We ran r2SCAN shifted to the HSE06 gap on copper indium zirconium selenide (CuInZrSe3) (space group P21/m, monoclinic) and found that its refractive index at 589 nm (at 4° from a) is 3.58, its refractive index at 589 nm (along b) is 3.91 and its refractive index at 589 nm (nearly perpendicular to the ab plane) is 4.07.

When Ga2AsSe4 (space group P4/nnc, tetragonal) is calculated with r2SCAN+rVV10, the energy above hull is 43 meV/atom, the cohesive energy is 3.33 eV/atom and the density is 5.06 g/cm³.

When bismuth cadmium indium chloride (BiCdInCl6) (space group P-31c, trigonal) is calculated with r2SCAN+rVV10, the field gradient Vzz (Bi) is 2.89 ×10²¹ V/m², the field gradient's asymmetry (Bi) is 0.00, the quadrupole coupling size (Bi) is 29.5 MHz, the highest NQR line (Bi) is 4.92 MHz, the field gradient Vzz (Cd) is -0.095 ×10²¹ V/m² and the field gradient's asymmetry (Cd) is 0.00.

We ran r2SCAN + SOC on Rb5SiAs3 (space group Pnma) and found that its valence spin splitting is 0.00 meV, its valence spin splitting coefficient α is 0.00 eV Å, its conduction spin splitting is 0.00 meV and its conduction spin splitting coefficient α is 0.00 eV Å.

We ran DFT (r2SCAN) on lanthanum gallium germanide (LaGa3Ge) (space group Cmcm, orthorhombic) and found that its nearest neighbours (Ga–Ge) is 2.48 Å, its nearest neighbours (Ga–Ga) is 2.58 Å and its nearest neighbours (La–Ga) is 3.30 Å.

We ran DFT (r2SCAN) on Sc3Zn2In (space group P4/mmm) and found that its volume is 20 Å³ per atom.

When the Ta-Ni-Ir compound TaNi2Ir (space group P4/mmm, tetragonal) is calculated with DFT (r2SCAN), the permittivity at 633 nm (ε1) is 19 and the permittivity at 633 nm (ε2) is 53.

We ran r2SCAN+rVV10 on lithium scandium indium iodide (LiScIn2I6) (space group R3, rhombohedral) and found that its mean Bader basin volume (Li) is 4.2 Å³, its mean Bader basin volume (Sc) is 11.4 Å³, its mean Bader basin volume (In) is 33.5 Å³ and its mean Bader basin volume (I) is 47.6 Å³.

When BaBiAsO6 (space group P312, trigonal) is calculated with hybrid DFT (HSE06), the calculated band gap is 3.2 eV.

When C4H14N2O6P2Zn2 (space group P21/c) is calculated with DFT (r2SCAN), the r2SCAN gap without the coupling is 5.78 eV.

We ran DFT (r2SCAN) on the V-Cr-Fe compound V5Cr4Fe (space group P4/mmm, tetragonal) and found that its log moment slope with log volume is 3.45 and its hydrostatic bulk modulus is 134 GPa.

When barium samarium sulfide (BaSm2S4) (space group Pnma, orthorhombic) is calculated with r2SCAN+rVV10, the shear modulus is 30.8 GPa, the Young's modulus is 78.0 GPa, the Poisson ratio is 0.27, the density is 5.07 g/cm³, the hydrostatic bulk modulus is 52.2 GPa and the universal anisotropy index is 0.42. As measured, it has a density of 4.92 g/cm³ (CaFe2O4 type, pycnometry).

When the Sc-Co-Ga compound ScCoGa2 (space group Cmcm, orthorhombic) is calculated with DFT (r2SCAN), the reflectance (450 nm) is 49 %, the reflectance (550 nm) is 49 %, the reflectance (633 nm) is 51 % and the reflectance (650 nm) is 52 %.

We ran r2SCAN shifted to the HSE06 gap on niobium ruthenium arsenide (NbRuAs) (space group F-43m, cubic) and found that its refractive index at long wavelengths is 4.21, its electronic permittivity is 17.7, its refractive index at 589 nm is 5.22, its onset of direct absorption at 1 per μm is 2.45 eV, its calculated onset above band gap is 1.42 eV and its onset of direct absorption at 10 per μm is 2.48 eV.

When Sc6AsP2S3 (space group C2/m, monoclinic) is calculated with DFT (r2SCAN), the mean Bader charge (Sc) is 1.68 e, the mean Bader charge (As) is -1.74 e, the mean Bader charge (P) is -1.88 e and the mean Bader charge (S) is -1.52 e.

We ran DFT (r2SCAN) on Ca3Ag4Au4 (space group Immm) and found that its formation energy is -0.5 eV per atom.

We ran DFT (r2SCAN) on the Hf-Fe-Cu compound Hf2FeCu (space group Fm-3m, cubic) and found that its reflectance (450 nm) is 43 %, its reflectance (550 nm) is 47 %, its reflectance (633 nm) is 51 % and its reflectance (650 nm) is 51 %.

We ran DFT (r2SCAN) on calcium cobalt nitride (CaCoN) (space group P42/mmc, tetragonal) and found that its mean Bader charge (Ca) is 1.43 e, its mean Bader charge (Co) is 0.17 e and its mean Bader charge (N) is -1.60 e.

When rubidium iron osmium oxide (RbFeOsO6) (space group P312, trigonal) is calculated with r2SCAN+U, the sizes of spin moments (with spin-orbit coupling, Fe) is 3.92 μB.

We ran DFT (r2SCAN) on lanthanum ruthenium boride (LaRu2B2) (space group I4/mmm, tetragonal) and found that its mean interband ε2 from 800 to 2500 nm is 9.0.

When the Pt-Al compound Pt5Al3 (space group Cmmm, orthorhombic) is calculated with DFT (r2SCAN), the shear modulus is 80.5 GPa, the Young's modulus is 216 GPa, the Poisson ratio is 0.34, the density is 15.1 g/cm³, the hydrostatic bulk modulus is 223 GPa and the universal anisotropy index is 0.46. In experiments on Pt5Al3 (Pbam), the density is 15.342 g/cm³ (X-ray).

When ordered In0.25Al0.75N (space group Cm, monoclinic) is calculated with DFT (r2SCAN), the distance to the next valence band is 0.16 eV.

When the Sc-Cu-Zn compound Sc3Cu8Zn (space group R3m, rhombohedral) is calculated with DFT (r2SCAN), the plasma frequency is 3.53 eV, the rms Fermi velocity is 3.32 ×10⁵ m/s, the resistivity times mean free path is 14.4 ×10⁻¹⁶ Ω m², the lowest plasma frequency is 3.39 eV, the highest plasma frequency is 3.78 eV and the resistivity times mean free path along best axis is 14.4 ×10⁻¹⁶ Ω m².

When CuSbF6 (space group Fm-3m) is calculated with DFT (r2SCAN), the elastic constant (C11) is 104 GPa, the elastic constant (C12) is 40.2 GPa and the elastic constant (C44) is 10.2 GPa.